formula; symmetry; functional; computed E_g [eV]
CuScSiSe4; I-4, no. 82; HSE06 with spin-orbit coupling; 2.24
Hf2GeN4; Fd-3m, no. 227; r²SCAN; 0.00
Si2O3(OH)2·2H2O; Cc, no. 9; DD-r2SCANH; 10.80
CsLiSO4; P31c, no. 159; r2SCAN0; 8.41